Calculated properties

Calculations on Sc2AlInN4 (space group Pmma) (2 + 2 superlattice) with PBEsol yield a mass density of 5.429 g/cm3, a ⟨d$_{NN}$⟩ of 2.116 Å, an a-axis length of 4.486 Å, a unit-cell edge length b of 4.481 Å, a c-axis length of 8.757 Å and a mean nearest-neighbour (NN) distance of indium for a coordination number of 6 of 2.243 Å.
Calculations on a 2D form of GeBi$_2$SeTe$_3$ with rev-vdW-DF2 yield an a-axis length of 4.252 Å, a ⟨d$_{NN}$⟩ of 2.996 Å and a thickness d from the bottommost to the topmost atom of 11.04 Å.
Calculations on W2VNbGe4Si4 (space group Pmma) (superlattice, 2/2 stacking) with PET-OMat-S (machine-learned potential) yield an atomic volume of 15 A^3/atom.
With LDA, we obtain for a sheet of ZnIn2S4 (two layers, parallel, S over a deeper S) (remark: doubtful) an electronic density of states near the Fermi level (within about 0.2 eV) of 0.130 states/eV per atom.
With LDA, we obtain for NiCoRu (space group P3m1, No. 156) a net spin moment of 0.6 μ_B/atom.
With PBEsol, we obtain for InBr (space group Cmcm) an electron band mass of 0.19 m₀.
Calculations on a 2D form of MoSe$_2$ (molybdenum diselenide) with HSE06@PBE yield a computed smallest valence-to-conduction band gap at the same k-point of 2.061 eV.
Calculations on ordered W$_{0.5}$Mo$_{0.5}$Se$_2$ (space group P-6m2, No. 187) with LDA yield an enthalpy of formation of -0.7 eV/atom.
Calculations on SnNiCuAg (space group Pm, No. 6) (2/2 SL) with PBE yield an electronic density of states near the Fermi level (within about 0.4 eV) of 0.441 states/eV per atom.
With PBEsol, we obtain for a 2D form of Sc$_2$CdSe$_4$ an electron affinity χ of 4.3 eV.
Calculations on ZrNbSi2 (space group Immm) with PET-MAD-S 1.6 (machine-learned potential) yield an atomic volume of 17 A^3/atom.
With GW (G₀W₀@PBE), we obtain for InAl2PAs2 (space group Imm2) (remark: doubtful: differences from other cells or methods may come from unequal k-meshes, smearings or other settings) a computed bandgap of 2.1 eV.
With PET-OMAD-S (machine-learned potential), we obtain for ordered GaP$_{0.5}$As$_{0.25}$Sb$_{0.25}$ (space group Cm, No. 8) a bulk modulus B of 66 GPa.
With r²SCAN, we obtain for Zr2CN (space group C2/m) an electronic density of states near the Fermi level (within about 0.4 eV) of 0.242 states/eV per atom.
Calculations on Al$_3$PSbAs (space group Pmm2, No. 25) (1/1 SL) with LDA yield a hole effective mass (harmonic mean over directions) of 0.314 m₀.
With GFN1-xTB (tight binding), we obtain for WZ aluminum arsenide a c$_{44}$ of 22.04 GPa.